Simulation summary

Q: What does DFT (r2SCAN) give for NbPd2Pt3 (#11)?
A: The maximum ρλ over the transport axes is 16.4 ×10⁻¹⁶ Ω m².

Task: estimate the DFT (r2SCAN) result for ZrNi5Sb (P4/mmm).
Answer: maximum ρλ over the transport axes 45.8 ×10⁻¹⁶ Ω m²